Simulation summary

reaction RuO(Cp)* → Ru(Cp)* + O* on Ru(10-15) | RPBE//rev-vdW-DF2 (remark: this method puts whole depositions too far uphill) | reaction energy E_rxn, non-interacting separate adsorbates -0.80 eV
the reaction CH2NH2* → CHNH2* + H* on Mo(110) | optB88-vdW//rev-vdW-DF2 (remark: not checked against measurements) | reaction energy E_rxn, non-interacting separate adsorbates -0.29 eV